compound, space group, system, method, remark, result
"SnSSe (Se-Sn-S upward) on SnS2, AbC BaC stacked heterobilayer", -, "stacking written from the bottom layer up, anion sites capitalized, lattice mismatch fully accommodated by strain", optB86b-vdW, not checked against measurements; sensitive to the choice of valence shells, energy relative to AbC AcB stacking 3.00 meV per unit cell; interlayer spacing between the facing atomic planes 3.003 Å
clean In0.5Ga0.5As(110) slab, -, "O atom (bonded to As and Ga of the surface) of adsorbed atomic O, at a coverage of 0.69/nm²", HSE06 ΔSCF on r²SCAN+rVV10 geometries, not checked against measurements; the alloy is an ordered stand-in; a bond of the surface opens, core-level O 1s binding-energy shift (relative to O bonded to 2 H in gaseous H2O) -5.27 eV
amorphous InGaZnO_x (In/Ga/Zn molar ratio 1/2/1), -, "O atom (neighbours Ga at 1.86 Å (which has 5 O), Ga at 1.87 Å (4 O), Zn at 1.92 Å (4 O); 3.73 Å from the defect) at interstitial H (charge -1; as H on metal; nearest metals Zn at 1.6 Å, Ga at 1.9 Å, Ga at 3.0 Å, Ga at 3.1 Å and Ga at 3.2 Å)", DFT-r2SCAN, "such values missed their lab check; a learned potential made the glass; usually not the lowest form at this charge; the sign means little, as η is near 1", quadrupole coupling C_Q of ¹⁷O 4.41 MHz; field-gradient asymmetry η 0.86
amorphous indium gallium oxide with an atomic In:Ga ratio of 1:2, -, "O atom (bonded to 1 In and 2 Ga; 3.05 Å from the defect) at an O vacancy (charge 0; the missing O was bonded to 3 Ga; nearest metals Ga at 1.6 Å, Ga at 2.0 Å, Ga at 2.1 Å, In at 3.3 Å and Ga at 3.4 Å)", DFT-r2SCAN, such values missed their lab check; a learned potential made the glass; includes a lasting rearrangement of the glass, quadrupole coupling C_Q of ¹⁷O 5.38 MHz; field-gradient asymmetry η 0.28
gas-phase dissociative ionization e⁻ + AlMe2(NMe2) → AlMe2 + NMe2⁺ (rearranged) + 2 e⁻, -, -, CCSD(T)//ωB97X-D3(BJ), not checked against measurements, thermochemical threshold energy at 0 K 9.89 eV
hydroxylated α-Al2O3(0001) (15.3 bridging OH/nm²), -, "C atom (in a molecule with no bond to the surface; bonded to 3 H and Pt; one of 3 alike) of intact adsorbed Pt(MeCp)Me3, at a coverage of 0.73/nm²", r²SCAN+rVV10, -, bond length C-H 1.09 Å; bond length C-Pt 2.06 Å; height above the adsorbate-free surface's top heavy atom 5.6 Å
"Ru(0001), with a full layer of H in fcc hollows", -, "C atom (bonded to 3 H, and to Ru of the surface) of intact adsorbed CH3, coverage 0.99 per nm²", RPBE ΔSCF on r²SCAN+rVV10 geometries, "at best metastable, as a reacted form is lower", "core-level C 1s binding energy (from the Fermi level, calibrated to one measured line) 282.80 eV"
"SiH3(NiPr2) adsorbed on bare TiN(111), ending in Ti", -, "coverage 1.08 per nm², intact", r²SCAN+rVV10, "the slab's magnetism is unchecked; the slab's magnetism is probably much exaggerated; at best metastable, as a reacted form is lower in r2SCAN+rVV10", largest change in C-N bond length on adsorption 0.035 Å
inward Si diffusion at Pt(111), -, "Si at 2.1 at./nm², from its strongest binding site on the surface to its strongest within 2.15 Å below it", rev-vdW-DF2, not checked against measurements; a lower route may have been missed; the saddle leads to a state with a displaced host atom, overall barrier (without zero-point energy) 0.93 eV; zero-point correction to the barrier 0 eV; rate prefactor (300 °C) 3.3e+12 s⁻¹
Al–I bond scission in AlI* to give Al* and I* on Al-terminated NiAl(100), -, -, rev-vdW-DF2, this method missed its lab check, activation barrier from the adsorbed reactant 0.22 eV; energy of the transition state relative to the gas-phase reactant -2.53 eV
Al, Fm-3m, "random distribution of Ti on the Al sublattice, concentration of 5.8 per 100 host sites", r²SCAN on PBEsol geometries, -, density of states at the Fermi level 0.42 states/(eV atom)
quartz (SiO2), P3221, "defect pair of substitutional Sn on the Si site and substitutional Al on the Si site, charge 0, spin 1/2, about C1 symmetry, nucleus: Si with 4 O at 1.60 to 1.62 Å, 4.62 Å from the atom with the most spin", PBEsol on HSE06 geometries, "HSE06, which gave the structure, may spread the hole too far; the isotropic part lacks core polarization", isotropic ²⁹Si hyperfine coupling a 0.73 MHz; axial ²⁹Si hyperfine coupling b (A∥ = a + 2b) -0.09 MHz
cubic CdTe, -, "substitutional Ti on the Cd site, ground-state configuration in each charge state", DFT-HSE06, not checked against measurements, relaxation volume (charge 0) -1.2 Å³; slope of the formation energy with tensile biaxial strain in the (001) plane (charge 0) 2 meV/%; slope of the formation energy with tensile strain under uniaxial stress along [110] (charge 0) 1 meV/%
Mo(PhEt)2 adsorbed on Mo(111), -, PhEt: ethylbenzene, r²SCAN+rVV10//rev-vdW-DF2, "the same calculation in rev-vdW-DF2 missed its lab check; an adsorbate's ring lies on the surface, and has nearly left its metal; some starts fell apart, so it may be short-lived", adsorption energy (negative if bound) -3.02 eV
adsorbed Rh_2 cluster on the clean (001) surface of C54-type TiSi2, -, "lowest-energy isomer located, incl. any surface reaction", RPBE, "the same calculation in r2SCAN+rVV10 missed its lab check; may include a change of the surface itself; it reacts with the surface, and a lower structure may well be missing; the thin slab distorts; the surface is metastable, as it has a lower form", binding energy per atom against isolated adatoms (positive if bound) 0.07 eV; energy per atom relative to the bulk metal -1.52 eV; binding energy per atom against free atoms (positive if bound) 6.51 eV
amorphous indium zinc oxide with an atomic In:Zn ratio of 1:1, -, "O atom (bonded to 3 In and 2 Zn; 3.52 Å from the defect) at interstitial H (charge +1; as a hydroxyl; nearest metals Zn at 2.5 Å, Zn at 2.5 Å, Zn at 2.5 Å, In at 2.7 Å and In at 2.8 Å)", DFT-r2SCAN, such values missed their lab check; a learned potential made the glass; includes a lasting rearrangement of the glass, quadrupole coupling C_Q of ¹⁷O 1.12 MHz; field-gradient asymmetry η 0.53
(0001)-oriented wurtzite Al0.67Sc0.33N between shorted (110)-oriented molybdenum electrodes, -, "8 cation planes thick, ordered alloy with zigzag chains of the rarer cation, bcc Mo strained to fit the film, abrupt single-domain model, with Nb in place of the metal of the electrode's first plane at its top interface", RPBE on r²SCAN+rVV10 geometries, "not checked against measurements; such voltages were far off in lab checks, mostly with the wrong sign", "built-in voltage (top electron barrier minus bottom, at zero displacement field) -0.20 V"
pristine Ta(110), -, "surface Ta atom (bonded to 2 H and 10 Ta, and to S of the adsorbate; 0.1 Å above the adsorbate-free surface's top heavy atom) beside reacted H2S (split into S (on Ta) and 2 × H (on Ta)), at a coverage of 0.81/nm²", RPBE ΔSCF on r²SCAN+rVV10 geometries, other products may be lower, "core-level Ta 4f7/2 binding energy (from the Fermi level, calibrated to one measured line) 22.29 eV; core-level Ta 4f7/2 binding-energy shift (relative to the substrate's own line) 0.73 eV"
H atom adsorbed on the mixed Al/Rh-terminated RhAl(110) surface with 13.8 H/nm² preadsorbed, -, 1.01 nm² of surface per periodic cell, r²SCAN+rVV10//rev-vdW-DF2, the same calculation in rev-vdW-DF2 missed its lab check on clean surfaces, formation energy (against H2(g)) -0.17 eV; change in adsorption energy from the clean surface (positive if weaker) 0.43 eV
Ir(Me-amd)(CO)2(ads) → Ir(CH3NC(CH3)NCH2)(CO)2(ads) + H(ads) on the Ir(111) surface precovered with 11.2 Al atoms per nm², -, "1.61 nm² cell, Me-amd: N,N'-dimethylacetamidinate", rev-vdW-DF2, "this method missed its lab check on clean surfaces' barriers; the barrier may be far too high, as the path may not begin at the reactant's lowest pose; the search may have missed a lower arrangement of the layer; only an estimate, as no saddle converged; it binds differently on the clean surface", "energy of the transition state less that on the clean surface, both relative to the gas 0.29 eV"
amorphous indium zinc oxide with an atomic In:Zn ratio of 2:1, -, "O atom (bonded to 4 In at 2.09 to 2.27 Å), quenched sample no. 4, free of defects", DFT-r2SCAN, such values missed their lab check; a learned potential made the glass, quadrupole coupling C_Q of ¹⁷O -2.56 MHz; field-gradient asymmetry η 0.50
wurtzite GaN, P63mc, "Ca on Ga's site next to interstitial H, charge +1, spin 1/2, about C1 symmetry, nucleus: Ga with 4 N at 1.91 to 1.98 Å, 1.98 Å from the atom with the most spin", PBEsol on HSE06 geometries, the isotropic part lacks core polarization, isotropic ⁶⁹Ga hyperfine coupling a -46.9 MHz; axial ⁶⁹Ga hyperfine coupling b (A∥ = a + 2b) 1.66 MHz
hexagonal La2O3, -, "S at an interstitial site, at the energy minimum of the migration path", DFT-r2SCAN, a rival form or path lies close; not checked against measurements, "relaxation volume (charge +2, Fermi level at the valence band top) 20.1 Å³; relaxation volume (charge +2, Fermi level at the conduction band bottom) 20.7 Å³"
clean monoclinic WO3(001) surface, -, "etch step CF4(g) → CF3 (on 1 O) + F (on 1 W) (CF4 breaking its C-F bond), simulation cell with a 1.08 nm² cross-section parallel to the surface", ωB97M-V//r²SCAN+rVV10, not checked against measurements; a lower path may exist, activation barrier (from the adsorbed state) 2.67 eV; transition-state energy (relative to the separated reactants) 2.30 eV; reverse barrier (from an intermediate) 2.77 eV; overall barrier (largest rise from any state to a later one) 2.67 eV